DFT results

Task: estimate the PBE+D3 result for ordered In0.4Al0.6As0.4P0.6 (Cm) (remark: doubtful: it includes the strain energy of another functional's geometry).
Answer: ΔH_mix relative to In2Al3P5 (Imm2) and In2Al3As5 (Imm2) 3.072 meV/atom

Task: estimate the r2SCAN result for In2Al3As4P (Imm2) (remark: doubtful: it includes the strain energy of another functional's geometry).
Answer: ΔH_mix relative to In2Al3P5 (Imm2) and In2Al3As5 (Imm2) 0.885 meV/atom